Simulation summary

Crystal	Symmetry	System	Method	Remark	Result
Si₄O₅N₂/Si(001)	-	Si atom (bonded to 4 Si at 2.36 to 2.39 Å; 2.7 Å from the defect's centre; 4.8 Å into the Si from the interface) at interstitial H (charge -1; 7.4 Å into the Si from the interface) in a stack	PBEsol ΔSCF on HSE06 geometries	atoms' shifts narrowly missed their lab check; one small model of the interface; the frozen core made Si's shifts 12% too large in test molecules	core-level Si 2p binding-energy shift (relative to the same atom without the defect) -0.54 eV; initial-state part of the Si 2p shift (relative to the same atom without the defect) -0.51 eV; final-state (screening) part of the Si 2p shift (relative to the same atom without the defect) -0.03 eV
Hf0.5Zr0.5O2/SiO2 on Si(001)	-	Si atom (bonded to 4 O at 1.60 to 1.68 Å; 4.1 Å from the defect's centre; 0.9 Å into the amorphous SiO2 from the SiO2/Hf0.5Zr0.5O2 interface nearest the channel's lower face) at interstitial H (charge +1; 1.2 Å into the amorphous SiO2 from the SiO2/Hf0.5Zr0.5O2 interface nearest the channel's lower face) in a stack	r2SCAN ΔSCF on HSE06 geometries	atoms' shifts narrowly missed their lab check; one small model of the interface; a final state kept from drawing electrons into an empty level; the frozen core made Si's shifts 12% too large in test molecules; includes this model's interface dipole	core-level Si 2p binding-energy shift (relative to the mean line inside the Si without the defect) 4.22 eV
model of the nitrided Si(001)–SiO₂ interface	-	Si atom (bonded to 1 F at 1.61 Å and 3 Si at 2.33 to 2.37 Å; bonded to the added F; 0.6 Å into the Si from the interface) at a Si dangling bond (backed by three Si, a model of the Pb1 centre) with added F (charge 0; at the interface) in a stack	HSE06 ΔSCF	atoms' shifts narrowly missed their lab check; one small model of the interface; the frozen core made Si's shifts 12% too large in test molecules	core-level Si 2p binding-energy shift (relative to the same atom without the defect) 1.02 eV
SiO₂/4H-SiC(1-100) stack	-	Si atom (bonded to 3 C at 1.83 to 1.88 Å and 1 Si at 2.25 Å; bonded to the added Si; 1.3 Å into the 4H-SiC from the interface) at Si on C's site (charge 0; 0.2 Å into the amorphous SiO2 from the interface) in a stack	PBEsol ΔSCF on HSE06 geometries	atoms' shifts narrowly missed their lab check; one small model of the interface; the frozen core made Si's shifts 12% too large in test molecules	core-level Si 2p binding-energy shift (relative to the mean line inside the 4H-SiC without the defect) -0.64 eV; initial-state part of the Si 2p shift (relative to the mean line inside the 4H-SiC without the defect) -0.61 eV; final-state (screening) part of the Si 2p shift (relative to the mean line inside the 4H-SiC without the defect) -0.03 eV
HfO2/SiO2 on Si(001)	-	Si atom (bonded to 1 O at 1.65 Å and 3 Si at 2.37 to 2.49 Å; 1.3 Å from the defect's centre; 0.4 Å into the Si from the Si/SiO2 interface at the channel's upper face) at an O vacancy (charge 0; 0.1 Å into the amorphous SiO2 from the Si/SiO2 interface at the channel's upper face) in a stack	HSE06 ΔSCF	atoms' shifts narrowly missed their lab check; one small model of the interface; the frozen core made Si's shifts 12% too large in test molecules	core-level Si 2p binding-energy shift (relative to the mean line inside the Si without the defect) 1.19 eV
HfO₂/Si(001)	-	Si atom (bonded to 1 O at 1.77 Å, 2 Si at 2.42 to 2.43 Å and 1 Hf at 3.08 Å; 1.3 Å from the defect's centre; 0.1 Å into the Si from the interface) at an O vacancy (charge 0; 1.0 Å into the amorphous HfO2 from the interface) in a stack	r2SCAN ΔSCF on HSE06 geometries	atoms' shifts narrowly missed their lab check; one small model of the interface; the frozen core made Si's shifts 12% too large in test molecules	core-level Si 2p binding-energy shift (relative to the mean line inside the Si without the defect) 0.83 eV
diamond cubic Si	Fd-3m	Pt on Si's site next to Sb on Si's site, charge +1, atom: Si with 1 Pt at 2.34 Å and 3 Si at 2.35 to 2.38 Å, 2.3 Å from the defect	PBEsol ΔSCF on r2SCAN geometries	such values missed their lab check; one k-point can split like atoms by about 0.3 eV; the frozen core may make Si's shifts 10 to 20% too large; less sure, as charge may have moved towards the hole	core-level Si 2p binding-energy shift (relative to the perfect crystal) 0.39 eV
amorphous layers of HfO₂ and SiO₂ between TiN(001) contacts with 1.7 × 10¹⁴ cm⁻² of additional oxygen	-	Si atom (bonded to 3 O at 1.64 to 1.65 Å and 1 N at 1.67 Å; bonded to the added N; 3.6 Å into the amorphous SiO2 from the electrode's outer plane) at N on O's site (2.1 Å into the amorphous SiO2 from the electrode's outer plane) in a stack	LAK ΔSCF on r2SCAN geometries	atoms' shifts narrowly missed their lab check; one small model of the interface; the stack has a lower, rebuilt form; the shift's zero is unsure by a few tenths of an eV; the frozen core made Si's shifts 12% too large in test molecules	core-level Si 2p binding-energy shift (relative to the mean line 3 to 5.5 Å from the metal in the amorphous SiO2 without the defect) -1.47 eV
bilayer of a-Al₂O₃ on top of a-SiO₂	-	Si atom (bonded to 3 O at 1.61 to 1.64 Å and 1 Si at 2.44 Å; 1.4 Å from the defect's centre; 4.3 Å into the amorphous SiO2 from the interface) at an O vacancy (charge 0; 4.8 Å into the amorphous SiO2 from the interface) in a stack	HSE06 ΔSCF	atoms' shifts narrowly missed their lab check; one small model of the interface; the frozen core made Si's shifts 12% too large in test molecules	core-level Si 2p binding-energy shift (relative to the same atom without the defect) -0.61 eV
HfO₂/SiO₂ on strained Si₀.₇₅Ge₀.₂₅(001) lattice-matched in plane to Si	-	Si atom (bonded to 1 O at 1.65 Å, 1 Br at 2.25 Å, 1 Si at 2.31 Å and 1 Ge at 2.32 Å; bonded to the added Br; 0.8 Å into the Si0.75Ge0.25 from the Si0.75Ge0.25/SiO2 interface at the channel's upper face) at a Si dangling bond (backed by one Ge, one O and one Si) with added Br (charge 0; 0.2 Å into the Si0.75Ge0.25 from the Si0.75Ge0.25/SiO2 interface at the channel's upper face) in a stack	r2SCAN ΔSCF on HSE06 geometries	atoms' shifts narrowly missed their lab check; one small model of the interface; the alloy is an ordered stand-in; the frozen core made Si's shifts 12% too large in test molecules	core-level Si 2p binding-energy shift (relative to the mean line inside the Si0.75Ge0.25 without the defect) 1.61 eV
h-boron nitride	P6₃/mmc	complex formed by O replacing N and Si replacing B, at the measured lattice, charge 0, atom: Si with 2 N at 1.75 Å and 1 O at 1.91 Å, part of the defect	HSE06 ΔSCF on r2SCAN geometries	such values missed their lab check; the frozen core may make Si's shifts 10 to 20% too large	core-level Si 2p binding-energy shift (relative to Si on B's site at charge +1) -2.58 eV
Si₃N₄/Si(001)	-	Si atom (bonded to 4 Si at 2.35 to 2.42 Å; 2.3 Å from the defect's centre; 7.8 Å into the Si from the other interface) at a Si vacancy (charge -1; spin moment 1 μB; 9.3 Å into the Si from the interface) in a stack	PBEsol ΔSCF on HSE06 geometries	atoms' shifts narrowly missed their lab check; one small model of the interface; the mean of any spin-split line; the frozen core made Si's shifts 12% too large in test molecules	core-level Si 2p binding-energy shift (relative to the same atom without the defect) -0.37 eV
cubic Y2O3	Ia-3	Si on Y's site next to interstitial H, charge +2, on the Y site with 6 O at 2.25 to 2.33 Å, atom: Si with 4 O at 1.68 to 1.69 Å, part of the defect	r2SCAN ΔSCF	such values missed their lab check; the frozen core may make Si's shifts 10 to 20% too large	core-level Si 2p binding-energy shift (relative to Si on Y's site at charge +1) 0.25 eV; initial-state part of the Si 2p shift (relative to Si on Y's site at charge +1) 0.24 eV; final-state (screening) part of the Si 2p shift (relative to Si on Y's site at charge +1) 0.01 eV
bilayer of a-HfO₂ on top of a-SiO₂	-	Si atom (bonded to 4 O at 1.59 to 1.71 Å; 3.8 Å from the defect's centre; 0.9 Å into the amorphous SiO2 from the interface) at interstitial O (charge 0; 0.7 Å into the amorphous SiO2 from the interface) in a stack	r2SCAN ΔSCF on HSE06 geometries	atoms' shifts narrowly missed their lab check; one small model of the interface; includes a wider rearrangement of the stack; atoms move off their sites; the frozen core made Si's shifts 12% too large in test molecules	core-level Si 2p binding-energy shift (relative to the mean line inside the amorphous SiO2 without the defect) -0.50 eV
epi-Si₀.₅Ge₀.₅ on (001) Si with no strain relaxation	-	Si atom (bonded to 3 Si at 2.34 to 2.48 Å; 2.0 Å from the defect's centre; 7.7 Å into the Si0.5Ge0.5 from the other interface) at a Ge vacancy (charge 0; 7.8 Å into the Si0.5Ge0.5 from the interface) in a stack	PBEsol ΔSCF on HSE06 geometries	atoms' shifts narrowly missed their lab check; one small model of the interface; the frozen core made Si's shifts 12% too large in test molecules	core-level Si 2p binding-energy shift (relative to the same atom without the defect) -0.07 eV; initial-state part of the Si 2p shift (relative to the same atom without the defect) 0.32 eV; final-state (screening) part of the Si 2p shift (relative to the same atom without the defect) -0.39 eV
4H-carborundum	-	complex formed by Cl replacing C and a Si-on-C antisite, 4H polytype, charge +3, on the C site with 4 Si at 1.89 Å, atom: Si with 4 Si at 2.12 to 2.17 Å, part of the defect	r2SCAN ΔSCF	such values missed their lab check; the frozen core may make Si's shifts 10 to 20% too large	core-level Si 2p binding-energy shift (relative to the mean over Si's sites in the perfect crystal) -1.80 eV; initial-state part of the Si 2p shift (relative to the mean over Si's sites in the perfect crystal) -1.51 eV; final-state (screening) part of the Si 2p shift (relative to the mean over Si's sites in the perfect crystal) -0.29 eV